First-principles data

Calculations on a carbon-for-oxygen substitution next to a fluorine-for-oxygen substitution (C_{O}–F_{O}) in o-hafnia (Pca2_1) (charge 0, spin 1/2, on the O site with 3 Hf at a mean 2.10 Å and the O site with 4 Hf at a mean 2.18 Å, about C1 symmetry, nucleus: Hf with 6 O at 2.07 to 2.30 Å and 1 C at 2.23 Å, 2.23 Å from the atom with the most spin) with r2SCAN on HSE06 geometries (remark: this charge is never the stable one; the electron may be partly the host's own; the isotropic part lacks core polarization) yield an isotropic ¹⁷⁷Hf hyperfine coupling a of 85.8 MHz and an axial ¹⁷⁷Hf hyperfine coupling b (A∥ = a + 2b) of 13.1 MHz.
With r2SCAN on HSE06 geometries, we obtain for a phosphorus-for-silicon substitution next to a hafnium vacancy (P_{Si}–V_{Hf}) in zircon-type hafnium orthosilicate (charge 0, spin 1/2, about C1 symmetry, nucleus: Hf with 8 O at 2.10 to 2.27 Å, 4.55 Å from the atom with the most spin) (remark: this charge is never the stable one; the isotropic part lacks core polarization) an isotropic ¹⁷⁷Hf hyperfine coupling a of -1.48 MHz and an axial ¹⁷⁷Hf hyperfine coupling b (A∥ = a + 2b) of -0.05 MHz.
Calculations on a hafnium-for-aluminum substitution next to a silicon-for-aluminum substitution (Hf_{Al}–Si_{Al}) in theta-aluminum oxide (charge -1, spin 1/2, on the Al site with 4 O at a mean 1.77 Å and the Al site with 6 O at a mean 1.93 Å, about Cs symmetry, nucleus: Hf with 6 O at 2.03 to 2.35 Å, part of the defect and with the most spin) with DD-PBE0 on HSE06 geometries (remark: hardly checked against measurements for such a metal; the orbital term is left out, and may be large; the isotropic part lacks core polarization) yield an isotropic ¹⁷⁷Hf hyperfine coupling a of 54.4 MHz and an axial ¹⁷⁷Hf hyperfine coupling b (A∥ = a + 2b) of 11.8 MHz.
Calculations on a fluorine-for-oxygen substitution next to a lanthanum-for-hafnium substitution (F_{O}–La_{Hf}) in ordered Hf0.5Zr0.5O2 (Pc) (polar orthorhombic phase, Hf and Zr in alternate (001) planes, charge -1, spin 1/2, on the O site with 1 Hf and 2 Zr at a mean 2.11 Å, about C1 symmetry, nucleus: Hf with 7 O at 2.05 to 2.23 Å, 3.38 Å from the atom with the most spin) with HSE06 (remark: hardly checked against measurements for such a metal; the isotropic part lacks core polarization) yield an isotropic ¹⁷⁷Hf hyperfine coupling a of 28.6 MHz and an axial ¹⁷⁷Hf hyperfine coupling b (A∥ = a + 2b) of -0.84 MHz.